First-principles data

PET-OMat-S (machine-learned potential) gives As2 Nb2 P1 (space group Cm, no. 8) (remark: without LO-TO splitting) a highest phonon wavenumber at q = 0 (without LO–TO splitting) of 398 cm-1.
PET-OMAD-S (machine-learned potential) predicts that Hg2STe (space group R3m) (remark: without LO-TO splitting) has a highest phonon wavenumber at q = 0 (without LO–TO splitting) of 238 cm-1.
DFT-PBEsol gives H1 Na1 Sn1 (space group P2_1/m, no. 11) (remark: without LO-TO splitting) a highest phonon wavenumber at q = 0 (without LO–TO splitting) of 1368 cm-1.
DFT-PBEsol gives F4 H2 In1 K3 (space group C2/m, no. 12) (remark: without LO-TO splitting) a highest phonon wavenumber at q = 0 (without LO–TO splitting) of 1610 cm-1.
PET-OMat-S (machine-learned potential) gives Hg2 Mg3 S4 Te1 (space group Imm2, no. 44) (remark: without LO-TO splitting) a highest phonon wavenumber at q = 0 (without LO–TO splitting) of 336 cm-1.
DFT-PBEsol gives Al1 Sc2 Si2 (space group Immm, no. 71) (remark: without LO-TO splitting) a highest phonon wavenumber at q = 0 (without LO–TO splitting) of 434 cm-1.
MACE-MPA-0 (machine-learned potential) gives Ca3 O6 Sc2 (space group I4/mmm, no. 139) (remark: without LO-TO splitting) a highest phonon wavenumber at q = 0 (without LO–TO splitting) of 710 cm-1.
WC predicts that Mg2 Si1 Te4 (space group I-42m, no. 121) (remark: without LO-TO splitting) has a highest phonon wavenumber at q = 0 (without LO–TO splitting) of 370 cm-1.
SevenNet-l3i5 (machine-learned potential) gives Ba2PtO2F2 (space group I4/mmm) (remark: without LO-TO splitting) a highest phonon wavenumber at q = 0 (without LO–TO splitting) of 377 cm-1.
MACE-MPA-0 (machine-learned potential) gives Hg1 N3 Na1 O6 (space group R3, no. 146) (remark: without LO-TO splitting) a highest phonon wavenumber at q = 0 (without LO–TO splitting) of 1408 cm-1.
DFT-PBEsol predicts that Ag2 Co1 Cu2 (space group I4/mmm, no. 139) (remark: without LO-TO splitting) has a highest phonon wavenumber at q = 0 (without LO–TO splitting) of 250 cm-1.
MACE-MPA-0 (machine-learned potential) predicts that Ge2 Ni2 Pd1 W1 (space group P4mm, no. 99) (remark: without LO-TO splitting) has a highest phonon wavenumber at q = 0 (without LO–TO splitting) of 271 cm-1.
PET-MAD-S 1.6 (machine-learned potential) predicts that TiRh3B (space group Pm-3m) (remark: without LO-TO splitting) has a highest phonon wavenumber at q = 0 (without LO–TO splitting) of 620 cm-1.
SevenNet-l3i5 (machine-learned potential) predicts that C1 Hf1 Si1 Ta1 (space group R3m, no. 160) (remark: without LO-TO splitting) has a highest phonon wavenumber at q = 0 (without LO–TO splitting) of 549 cm-1.
SevenNet-0 (machine-learned potential) gives C2 Si5 Sn3 (space group Cm, no. 8) (remark: without LO-TO splitting) a highest phonon wavenumber at q = 0 (without LO–TO splitting) of 905 cm-1.
PET-MAD-S 1.6 (machine-learned potential) predicts that Mg5 S2 Te4 Zn1 (space group P3m1, no. 156) (remark: without LO-TO splitting) has a highest phonon wavenumber at q = 0 (without LO–TO splitting) of 371 cm-1.
PET-OMat-S (machine-learned potential) gives GaB4P5 (space group R3m) (remark: without LO-TO splitting) a highest phonon wavenumber at q = 0 (without LO–TO splitting) of 780 cm-1.
MACE-MPA-0 (machine-learned potential) gives Cr1 Nb15 (space group Cmmm, no. 65) (remark: without LO-TO splitting) a highest phonon wavenumber at q = 0 (without LO–TO splitting) of 219 cm-1.
PET-OMat-S (machine-learned potential) gives Al1 Pd1 Pr1 Pt1 (space group P6_3mc, no. 186) (remark: without LO-TO splitting) a highest phonon wavenumber at q = 0 (without LO–TO splitting) of 277 cm-1.
PET-OMat-S (machine-learned potential) predicts that copper molybdate (CuMoO4) (space group P4/nbm, no. 125) (remark: without LO-TO splitting) has a highest phonon wavenumber at q = 0 (without LO–TO splitting) of 742 cm-1.
DFT-PBEsol gives C2 Ti1 Zr1 (space group P-3m1, no. 164) (remark: without LO-TO splitting) a highest phonon wavenumber at q = 0 (without LO–TO splitting) of 691 cm-1.
DFT-PBEsol gives Pd2 Y1 (space group Fd-3m, no. 227) (remark: without LO-TO splitting) a highest phonon wavenumber at q = 0 (without LO–TO splitting) of 271 cm-1.
MACE-MPA-0 (machine-learned potential) predicts that Mn2Co3Si (space group P-3m1) (remark: without LO-TO splitting) has a highest phonon wavenumber at q = 0 (without LO–TO splitting) of 318 cm-1.
MACE-MPA-0 (machine-learned potential) predicts that Mn1 N3 Sr3 (space group Cmcm, no. 63) (remark: without LO-TO splitting) has a highest phonon wavenumber at q = 0 (without LO–TO splitting) of 564 cm-1.
MACE-MPA-0+D3(BJ) (machine-learned potential) predicts that Al1 La1 Se3 (space group R-3c, no. 167) (remark: without LO-TO splitting) has a highest phonon wavenumber at q = 0 (without LO–TO splitting) of 283 cm-1.
PET-OMat-S (machine-learned potential) gives Ge3STe2 (space group Cm) (remark: without LO-TO splitting) a highest phonon wavenumber at q = 0 (without LO–TO splitting) of 228 cm-1.
DFT-PBEsol predicts that Bi1 C2 P3 Y8 (space group Amm2, no. 38) (remark: without LO-TO splitting) has a highest phonon wavenumber at q = 0 (without LO–TO splitting) of 583 cm-1.
PET-OMat-S (machine-learned potential) predicts that Ca2 Cu1 Ge2 (space group C2/m, no. 12) (remark: without LO-TO splitting) has a highest phonon wavenumber at q = 0 (without LO–TO splitting) of 226 cm-1.
EAM (force field) gives Co2 Cu2 Ni3 (space group Cm, no. 8) (remark: without LO-TO splitting) a highest phonon wavenumber at q = 0 (without LO–TO splitting) of 288 cm-1.
MACE-MPA-0 (machine-learned potential) gives Cd2 In3 Ta1 Zn1 (space group C2/m, no. 12) (remark: without LO-TO splitting) a highest phonon wavenumber at q = 0 (without LO–TO splitting) of 181 cm-1.
DFT-PBEsol gives O5 S1 Sn2 (space group P-42_1c, no. 114) (remark: without LO-TO splitting) a highest phonon wavenumber at q = 0 (without LO–TO splitting) of 1128 cm-1.
PET-OMat-S (machine-learned potential) predicts that Cl1 In1 Sb2 Se4 (space group C2/m, no. 12) (remark: doubtful: it relaxed to a cell whose proportions differ from the given one's by over 8%; without LO-TO splitting) has a highest phonon wavenumber at q = 0 (without LO–TO splitting) of 200 cm-1.